Cd2Mg5S4Se3 (#160)
functional: PET-OMat-S (machine-learned potential)
bulk modulus B: 50 GPa

AgZnPO4 (I-4)
functional: SevenNet-0 (machine-learned potential)
bulk modulus B: 51 GPa

Sr2UZnO6 (#225)
functional: r²SCAN
bulk modulus B: 130 GPa

BaPd2Si (#59)
functional: MACE-MPA-0 (machine-learned potential)
bulk modulus B: 57 GPa

Ba3SnO5 (#215)
functional: rigid-ion Morse (force field)
remark: doubtful: the cell is unstable against strain in DFT
bulk modulus B: 51 GPa

Rb2GeSe2O8 (#166)
functional: SevenNet-l3i5 (machine-learned potential)
bulk modulus B: 40 GPa

Hf2ZrCo4Ge2Si2 (#71)
functional: r²SCAN
bulk modulus B: 189 GPa

Al5MoRh4 (P4/mmm)
functional: r²SCAN
bulk modulus B: 206 GPa

MgTaOs2 (P4/mmm)
functional: GGA-PBEsol
bulk modulus B: 215 GPa

XeBr4 (#87), under 4 GPa pressure
functional: r²SCAN+D3(BJ)
bulk modulus B: 23 GPa

HfPtSi (#189)
functional: SevenNet-l3i5 (machine-learned potential)
bulk modulus B: 189 GPa

SrTlO3 (Pm-3m), on the lattice of BaTlO3
functional: GGA-PBEsol
bulk modulus B: 87 GPa

ZrCo7 (#225)
functional: PET-OMat-S (machine-learned potential)
bulk modulus B: 161 GPa

HfFe5 (#216)
functional: GGA-PBEsol
bulk modulus B: 189 GPa

MoMn3Se4 (#215)
functional: MACE-MPA-0 (machine-learned potential)
bulk modulus B: 18 GPa

UGe3 (Pm-3m)
functional: CHGNet 0.3.0 (machine-learned potential)
bulk modulus B: 79 GPa

InHOSe (#11)
functional: GGA-PBEsol
bulk modulus B: 44 GPa

V2Ir3Ag (P4/mmm)
functional: PET-OMAD-S (machine-learned potential)
bulk modulus B: 235 GPa

VAl2 (#139)
functional: GGA-PBEsol
remark: not the ground state
bulk modulus B: 123 GPa

LiNbRuGe (#216)
functional: GGA-PBEsol
bulk modulus B: 183 GPa

TaZnPd6 (#187)
functional: PET-OMat-S (machine-learned potential)
bulk modulus B: 181 GPa

ErAgIn (#189)
functional: MACE-MPA-0 (machine-learned potential)
bulk modulus B: 65 GPa

NiMn2TiO6 (R3)
functional: r²SCAN
bulk modulus B: 194 GPa

Cd3HgSe4 (#160)
functional: r²SCAN
bulk modulus B: 51 GPa

Hg5STe4 (#44)
functional: Stillinger-Weber (force field)
bulk modulus B: 47 GPa

BaAu2O2 (#141)
functional: WC
bulk modulus B: 75 GPa

RhInCu2 (#25)
functional: r²SCAN
bulk modulus B: 145 GPa

LaRuSi2 (#63)
functional: HSE
bulk modulus B: 121 GPa

V5In (#65)
functional: PET-MAD-S 1.6 (machine-learned potential)
bulk modulus B: 156 GPa

BaSrSbBr (#160), fixed BaSrSbI cell
functional: r²SCAN
bulk modulus B: 16 GPa

Fe3Al2B2 (Cmmm)
functional: MACE-MPA-0 (machine-learned potential)
bulk modulus B: 176 GPa

Sc3SiSe2 (C2/m), C2/m order
functional: MACE-MPA-0 (machine-learned potential)
bulk modulus B: 69 GPa